Simulation summary

Q: What does BEEF-vdW give for the point defect Fe_In in pyrochlore In2Si2O7 (1 in 8)?
A: The computed largest E_g near the Fermi energy is 0.796 eV and the computed energy gap between occupied and unoccupied states is 0.796 eV.

Task: estimate the MACE-MPA-0 (machine-learned potential) result for Pd2AgSn4 (R-3m).
Answer: compression modulus 65 GPa

Q: What does WC give for a (100)-oriented slab of Ti-Ga-Al compound Ti3GaAl2 (about 8 Å thick ({112} on the underlying tetragonal axes), with Sn for the outermost Al)?
A: The density of states within about 0.2 eV of the Fermi energy is 0.977 states/eV per atom.

Task: estimate the HSE06 hybrid DFT result for Pd substituting for Co (4-fold site) in Co5B2P (Fmmm) (1 in 20) (remark: doubtful: the cells may be in different spin or electronic states, so their differences needn't come from the stated change).
Answer: net magnetic moment of the simulation cell (spin only) 24.86 μB

Task: estimate the MS0 result for LaTe2S (Cmcm) (remark: doubtful: it includes the strain energy of another functional's geometry).
Answer: E_form -1.43 eV/atom

Task: estimate the DFT-LDA result for the point defect Zn_Ir^0 in Ir-Pd-Zn-Sn compound IrPdZnSn (I-4m2) (32-atom cell, from the pure elements) (remark: doubtful: it includes the strain energy of another functional's geometry).
Answer: formation enthalpy 0.91 eV

Task: estimate the HISS result for the Nd-Ni-Al compound Nd2Ni2Al (Immm).
Answer: density of states within about 0.2 eV of the Fermi energy 0.515 states/eV per atom, spin polarization P close to the Fermi level 5.99 % and largest single-site spin moment (m_max) 3.059 μB

Q: What does r2SCAN+D3(BJ) give for Sc5Ag4Al (P4/mmm)?
A: The average volume per atom is 19.4 Å³/atom.

Q: What does r2SCAN-L give for the point defect Cs_Ba in Ba-Sr-Au compound Ba2SrAu (P4/mmm) (1 in 16) (remark: doubtful: it includes the strain energy of another functional's geometry)?
A: The ΔE_sub is 0.73 eV.

Task: estimate the TM result for a (010) slab of bismuth tantalum oxide BiTaO4 (Cm) (3.9 Å film) (remark: doubtful: it includes the strain energy of another functional's geometry).
Answer: γ_surf 0.61 J m⁻²

Task: estimate the r2SCAN meta-GGA result for the point defect Sn_Sb in SbTe5 (P2/m) (1 in 4).
Answer: a-axis lattice constant 5.757 Å, cell parameter along the b axis 4.273 Å, cell parameter along the c axis 8.168 Å, mean dopant–neighbour distance over the 6 closest atoms 3.106 Å and relative change in mean atomic volume -0.308 %

Q: What does r2SCAN meta-GGA give for a neutral Ti vacancy (site 3 of 5) in Ti12InSn3 (Pmmm) (32-atom cell)?
A: The density of states within about 0.4 eV of the Fermi energy is 1.379 states/eV per atom.